gaseous Au(CNMe), name: (methyl isocyanide)gold | ωB97M-V//ωB97X-D3(BJ) | Au 6s character of the excess-electron orbital in the fragmented anion 98 % | r_rms of the excess-electron orbital (fragmented anion) 1.9 Å